Cu3SeS2 [Cmcm, #63] / r²SCAN / width of hyperbolic range 0.56 eV / mean interband ε2 from 800 to 2500 nm 4.4
Ba5LaPt4 [C2/m] / r²SCAN / width of hyperbolic range 0.00 eV / mean interband ε2 from 800 to 2500 nm 21
ReWNb3 [Cmcm, #63] / r²SCAN / width of hyperbolic range 0.00 eV / mean interband ε2 from 800 to 2500 nm 43
PtPdNi [Cmcm, #63] / r²SCAN / width of hyperbolic range 0.00 eV / mean interband ε2 from 800 to 2500 nm 60
Sn4GaIn5 [P4/mmm, #123] / r²SCAN / width of hyperbolic range 0.00 eV / mean interband ε2 from 800 to 2500 nm 57
Pt9Na3B5 [Cmcm, #63] / r²SCAN / width of hyperbolic range 0.03 eV / mean interband ε2 from 800 to 2500 nm 37
Sn2Ga2ZnAg7 [Cmmm, #65] / r²SCAN / width of hyperbolic range 0.00 eV / mean interband ε2 from 800 to 2500 nm 43
AuPt3Sr2As4 [P-4m2, #115] / r²SCAN / width of hyperbolic range 0.00 eV / mean interband ε2 from 800 to 2500 nm 31
Mg3Cu5 [Cmmm] / r²SCAN / width of hyperbolic range 0.00 eV / mean interband ε2 from 800 to 2500 nm 15
Ga3Ir2La3 [C2/m, #12] / r²SCAN / width of hyperbolic range 0.00 eV / mean interband ε2 from 800 to 2500 nm 35
Zn4PdIr [C2/m, #12] / r²SCAN / width of hyperbolic range 0.00 eV / mean interband ε2 from 800 to 2500 nm 31
BiSnAu2 [R3m, #160] / r²SCAN+rVV10 / width of hyperbolic range 0.00 eV / mean interband ε2 from 800 to 2500 nm 55